Bi12SiO20 (I23), N on O's site, site 8c at 0.2 0.2 0.2, in the growth that favours it most by r²SCAN with HSE06 band edges (remark: further charges may be stable) -> formation energy in the +3 charge state with the Fermi level at the valence band maximum -0.36 eV, formation energy in the +2 charge state with the Fermi level at the valence band maximum 0.91 eV, formation energy in the +1 charge state with the Fermi level at the valence band maximum 2.71 eV, formation energy in the 0 charge state with the Fermi level at the valence band maximum 3.51 eV, formation energy in the -1 charge state with the Fermi level at the valence band maximum 4.49 eV
NaKTe (Pnma), F-for-Te substitution by HSE06 -> (0/+) donor level above the valence band 2.19 eV, (0/+) donor level below the conduction band 0.71 eV
InLa3O6 (Cmc2_1), Ni-for-In substitution by HSE06 -> (2−/−) double acceptor level above the valence band 3.52 eV, (2−/−) double acceptor level below the conduction band 0.76 eV
Ca4GeN4 (P-1), (-113) surface, ending in CaN over Ca3GeN3, from the bulk band edges by r²SCAN -> VBM depth below vacuum 3.4 eV
(10-10) chromium germanium carbide MAX phase surface, top layer Ge (out of Cr2Ge), then 2 Cr (out of Cr2Ge) and 2 C by r²SCAN -> WF 4.4 eV
ZnSr2O3 (Pnma), Sr interstitial, defect formation energy minimized over growth conditions by r²SCAN with HSE06 band edges (remark: further charges may be stable) -> formation energy in the +2 charge state with the Fermi level at the valence band maximum -0.04 eV, formation energy in the +1 charge state with the Fermi level at the valence band maximum 4.14 eV, formation energy in the 0 charge state with the Fermi level at the valence band maximum 8.41 eV
NbSiTe (P4/nmm) by r²SCAN+rVV10 -> monolayer strain on release from the crystal 0.0 %, bulk layer spacing d 10.10 angstrom, d_min (interlayer, atom to atom) 4.14 angstrom
(011) InY3O surface (Ama2), top layer a half-occupied layer of Y, then Y and In by r²SCAN+rVV10 -> WF 2.9 eV
rhombohedral graphite (carbon), isolated Si impurity by r²SCAN+rVV10 (remark: it replaces C) -> solution energy relative to the elemental solute 4.15 eV, dissolution enthalpy under solute-saturated conditions 4.79 eV, ΔV on adding the solute 8.9 Å³ per solute atom, strongest solute–vacancy binding energy among neighboring sites 7.08 eV
Cs2NaErCl6 (Fm-3m), interstitial H, in the growth that favours it most by r²SCAN+rVV10 with HSE06 band edges -> defect formation energy at mid-gap 2.47 eV
(001) SnSCNF surface (Pnma), top layer S, then SnC by r²SCAN+rVV10 -> shift of the outer S atoms toward the vacuum, relative to the slab midplane -0.01 angstrom
(001) ZnBa2AsN surface (P2_1/m), top layer Ba, then As by r²SCAN+rVV10 -> calculated electronic band gap of the surface 0.87 eV